At the HSE06 on r²SCAN geometries level, the recoil ejection of F from the surface of bare MgO(100) modified by 2:1 F-for-O replacement (5.7/nm²) (topmost F, bonded to 3 Mg atoms of the slab, initial velocity along the outward normal, 1.41 nm² supercell, T = 0 K) (remark: not checked against measurements) shows an unrelaxed binding energy of F (cost of removal as a neutral atom, all atoms fixed) of 7.39 eV.
At the RPBE//rev-vdW-DF2 level, cyclo[CH(SiH)CHCHCHCH]* + * → cyclo[CH(Si)CHCHCHCH]* + H* on Mo/Si-terminated MoSi2(110) of the tetragonal polymorph shows an E_TS − E_IS, with the adsorbed reactant as initial state of 0.48 eV.
At the r²SCAN+rVV10 level, an O dangling bond (backed by one Si) with added H near the interface of amorphous SiO2 on monolayer MoS2 (within non-crystalline SiO2, 1.1 Å from interface no. 1) (remark: one site in one model; a lower structure may be missing; the same calculation in HSE06 missed its lab check) shows a passivation reaction energy (exothermic negative), exchanging atoms with H2 gas molecules, Fermi level at mid-gap of monolayer MoS2 of -1.91 eV.
According to HSE06 on r²SCAN+rVV10 geometries, antipolar orthorhombic (Pbca) HfO2 with La on 12.5% of the cation sites and compensating vacancies on 3.12% of the O sites (clamped to the polar phase's (111) plane at 0% biaxial strain, in its own lowest orientation, one quasi-random Hf28La4O62 cell) (remark: not checked against measurements) has a ΔE_HOMO relative to the polar Pca2_1 film, aligned at the anions of -0.16 eV and a conduction-band offset relative to the polar Pca21 film (anion-aligned) of -0.32 eV.
According to ωB97M-V//r²SCAN+rVV10, the reaction Al(CH3CN)* + 3 F* → AlF3(CH3CN)(g) at the added Al atom (originally bonded to 5 F) on α-AlF3(01-12) with one added AlF3 unit (1.92 nm² cell) (remark: not checked against measurements; a state may be metastable) has an energy cost of releasing the etch product from the surface into the gas phase of 2.67 eV.
According to r2SCAN meta-GGA, Ru substituting for Si at the Σ5 (310)[001] symmetric tilt grain boundary in fluorite NiSi2 (solute on the Si site 1.2 Å away from the interface plane, boundary area of 0.92 nm² per solute atom) (remark: not checked against measurements) has a ΔE_seg from a substitutional site in bulk NiSi2 (negative = attractive) of 0.06 eV.
According to rev-vdW-DF2//r²SCAN+rVV10, the etch step CCl4(g) → CCl3 (on 1 Si) + Cl (on 1 Si), where the CCl3 is held only through its Cl, with no bond from its C to the surface (CCl4 breaking its C-Cl bond) on bare (11-20)-oriented 4H-SiC (1.07 nm² surface cell) (remark: not checked against measurements; a far lower form of the product probably exists) has a ΔE from the separated reactants to the product of -0.84 eV.
According to LAK on r²SCAN geometries, β-Ga2O3 (C2/m) with Se on 4.17% of the Ga sites (1.6×10²¹ cm⁻³) (periodic array of neutral dopants, site beside 4 O, at the undoped r2SCAN lattice, site symmetry m, no spin-orbit coupling) (remark: not checked against measurements; another form is close in energy, and other methods may prefer it) has a calculated average energy of the spin-majority Se p gap state, referenced to the valence-band maximum of 1.76 eV, a calculated majority-spin Se p gap-level bottom above the VBM of 1.72 eV, a calculated top of the majority-spin Se p level in the gap above the valence band edge of 1.79 eV, a filling fraction of the majority-spin Se p impurity level within the gap of 100 % and a Se-projected weight of the majority-spin Se p level within the bandgap of 45 %.
According to DD-PBE0, an O vacancy in amorphous In-Mg-Zn oxide (In:Mg:Zn = 3:1:2) (mean over sites) (remark: a learned potential made the glass; not checked against measurements; leaves out sites that trap nothing, so probably too deep for the whole film; some of its traps are shallow in r2SCAN, and may ionise in a larger cell) has a (0/2+) level's depth below the conduction band minimum of -0.03 eV, a position of the +2/0 charge-state transition below the conduction band bottom, once each charge state has taken any downhill hop of -0.16 eV and a (+2/0) level depth below E_C, both charge states fixed at one site of 0.18 eV.
According to HSE06 hybrid DFT, a copper dopant on a hafnium site (Cu_Hf) in HfSiO4 [I41/amd, No. 141] (charge 0, spin 3/2, about Cs symmetry, nucleus: O with 1 Si at 1.63 Å, 1 Cu at 1.99 Å and 1 Hf at 2.14 Å, 1.99 Å from the atom with the most spin, mean of 2 alike) (remark: a lower, rearranged state exists; the ground state is unsure) has a PAW-sphere p spin population of the atom of 0.209 electrons.
At the RPBE//rev-vdW-DF2 level, the reaction Si2H6* → 2 SiH3* on Ni-terminated δ-Ni2Si(100) (axes b < a < c) precovered with 2.9 CH2CHCH2 per nm² (surface cell area 1.05 nm²) (remark: the layer rearranges into a higher form than its reference, and a lower one may exist; it may split as it lands; only an estimate, as no saddle converged) shows an E_TS − E_IS, with the adsorbed reactant as initial state of 0.84 eV.
According to HSE06 hybrid DFT, an N vacancy with added F near the Al2SiO5/GaN(0001) interface (d = 1.5 Å into GaN, interface 1: Ga-polar GaN(0001)/Al2SiO5) (remark: one site in one model; the defect moves or rebonds away from this site; includes a wider rearrangement of the stack; not checked against measurements) has an E_b (>0 bound) vs. interstitial F at 5.1 Å in GaN, E_F = E_VBM(GaN) of 2.62 eV and a F binding energy, interstitial reference 5.1 Å into the GaN (positive = bound), E_F at the GaN midgap of 2.62 eV.